First-principles data

Compound, Symmetry, Functional, Result, experiment
MgV4O10·4H2O, P-1, r2SCAN+U shifted to the HSE06 gap, "refractive index at 589 nm for light polarized at 39° to a 1.82; refractive index at 589 nm for light polarized at 51° to a 1.89; refractive index (589 nm, 27° from c) 1.97", -
YAcUO6, P-31c, r2SCAN shifted to the HSE06 gap, refractive index for 589 nm light polarised normal to the c axis 2.03; refractive index along the c axis at 589 nm 1.91, -
LiPuO2(AsO4), P-1, r2SCAN shifted to the HSE06 gap, "refractive index at 589 nm in a direction 25° from the b axis 1.84; refractive index (589 nm, 36° from c) 1.85; refractive index at 589 nm for light polarized at 47° to a 1.90", -
Tl3Bi(PO4)2, P-3m1, r2SCAN shifted to the HSE06 gap+SOC, refractive index for 589 nm light polarised normal to the c axis 2.12; refractive index along the c axis at 589 nm 2.10, -
Na2SrCoO4, I-4, r2SCAN+U shifted to the HSE06 gap, refractive index for 589 nm light polarised normal to the c axis 2.33; refractive index along the c axis at 589 nm 1.75, -
SbF3, C2/m, r2SCAN+rVV10 shifted to the HSE06 gap, "refractive index (589 nm, 11° from c) 1.64; refractive index at 589 nm for light polarized at 12° to a 1.72; refractive index along the b axis at 589 nm 1.76", "SbF3 (Ama2): refractive index = 1.62 (at 589 nm, middle principal value)"
SrMoF6, C2/m, r2SCAN+U shifted to the HSE06 gap, "refractive index at 589 nm for light polarized at 48° to a 1.43; refractive index (589 nm, 35° from c) 1.46; refractive index at 589 nm in a direction 33° from the b axis 1.46", -
C18H13N3, P-1, r2SCAN+rVV10 shifted to the HSE06 gap, "refractive index at 589 nm for light polarized at 21° to a 1.65; RI (λ = 589 nm, close to the ac-plane normal) 2.05; refractive index (589 nm, 21° from c) 2.37", -
CeMnI6, P-31m, r2SCAN+U+rVV10 shifted to the HSE06 gap, refractive index for 589 nm light polarised normal to the c axis 2.55; refractive index along the c axis at 589 nm 1.87, -
CuV2(P2O7)2, P21/c, r2SCAN+U shifted to the HSE06 gap, "refractive index n for 589 nm light polarised nearly normal to the b–c plane 1.76; refractive index along the b axis at 589 nm 1.77; refractive index (589 nm, 7° from c) 1.90", -
Ba2FeO4, P21/c, r2SCAN+U shifted to the HSE06 gap, refractive index at 589 nm approximately along c* 2.08; refractive index along the b axis at 589 nm 2.22; refractive index at 589 nm for light polarized at 4° to a 2.34, -
Pr2OCl3, C2/m, r2SCAN+rVV10 shifted to the HSE06 gap, refractive index at 589 nm for light polarized at 4° to a 1.89; refractive index along the b axis at 589 nm 2.91; refractive index at 589 nm approximately along c* 2.94, -